According to r2SCAN+rVV10, iron on the gallium site (site 8 of 8) in triclinic Ga4As3Sb in P1 (1 in 16) (remark: doubtful: the moment doesn't fit the electron count, so bands are partly filled on this k-mesh) has a M_tot per cell of 3.843 μB and a maximum site-projected spin moment of 3.376 μB. According to DFT-PBEsol, sodium on the indium site in wolframite-type indium orthovanadate (1 in 4) has a M_tot per cell of 2 μB and a maximum site-projected spin moment of 0.509 μB.